Computed values

When NbFeCo [Imma] is calculated with r²SCAN, the plasma frequency is 3.50 eV, the root-mean-square Fermi velocity is 2.83 ×10⁵ m/s, the interconnect figure of merit ρλ is 12.1 ×10⁻¹⁶ Ω m², the minimum plasma energy ħω_p is 3.49 eV, the maximum plasma frequency is 3.52 eV and the ρ_0λ along the best axis is 11.9 ×10⁻¹⁶ Ω m².
We ran r²SCAN on intermetallic LaCdTl [P6_3/mmc, No. 194] and found that its Cd–Tl nearest-neighbor distance is 2.89 Å and its La–Cd nearest-neighbor distance is 3.49 Å.
When scandium vanadium fluoride (ScVF7) [Cmcm, No. 63] is calculated with r2SCAN+U, the Sc 3d PDOS per atom integrated over occupied states is 0.9, the centroid of the occupied Sc 3d PDOS (E_VBM = 0) is -4.68 eV, the V 3d PDOS per atom integrated over occupied states is 2.7, the centroid of the occupied V 3d PDOS (E_VBM = 0) is -3.99 eV, the F 2p PDOS per atom integrated over occupied states is 5.5 and the centroid of the occupied F 2p PDOS (E_VBM = 0) is -3.87 eV.
We ran r²SCAN on lithium magnesium hydride (Li2Mg3H8) [Cmce, No. 64] and found that its VB1–VB2 splitting is 0.07 eV.
When C6H16Cl4MnN2 [P2_1/m, No. 11] is calculated with r2SCAN+rVV10, the C 2p PDOS per atom integrated over occupied states is 2.9, the centroid of the occupied C 2p PDOS (E_VBM = 0) is -6.07 eV, the Cl 3p PDOS per atom integrated over occupied states is 5.7 and the centroid of the occupied Cl 3p PDOS (E_VBM = 0) is -2.16 eV.
When radium strontium tin oxide (Ra3SrSn2O6) [P-3m1, No. 164] is calculated with r²SCAN, the EFG V_zz (O) is 4.09 ×10²¹ V/m², the (V_xx − V_yy)/V_zz at the O site is 0.51, the O NQCC (absolute value) is 2.53 MHz and the highest pure quadrupole resonance frequency of oxygen is 0.726 MHz.
We ran r²SCAN on yttrium platinum zinc germanide (YPtZnGe2) [I-4m2, No. 119] and found that its real part of the dielectric function at 633 nm is 0.16 and its imaginary permittivity ε″ at 633 nm is 19.
We ran r²SCAN on scandium hafnium niobium carbide (ScHf2NbC4) [P2/m, No. 10] and found that its B_0 is 241 GPa.
We ran r²SCAN on intermetallic LaYInAl [F-43m, No. 216] and found that its formation enthalpy is -0.50 eV/atom.
We ran r²SCAN on Ti5As3N [P63/mcm] and found that its width of the energy range where the principal components of Re ε differ in sign is 0.00 eV and its average imaginary part of the interband relative permittivity (800–2500 nm) is 41.
When intermetallic CaPt2Al3 [C2/m, No. 12] is calculated with r²SCAN, the density of states at the Fermi level is 0.34 per eV per atom.
We ran r²SCAN on titanium vanadium carbide (Ti2VC2) [C2/m, No. 12] and found that its 44 component of the elastic stiffness tensor in Voigt notation is 95.3 GPa, its 55 component of the elastic stiffness tensor in Voigt notation is 150 GPa, its 66 component of the elastic stiffness tensor in Voigt notation is 131 GPa, its 15 component of the elastic stiffness tensor in Voigt notation is 20.8 GPa, its 25 component of the elastic stiffness tensor in Voigt notation is 9.0 GPa and its 35 component of the elastic stiffness tensor in Voigt notation is -1.5 GPa.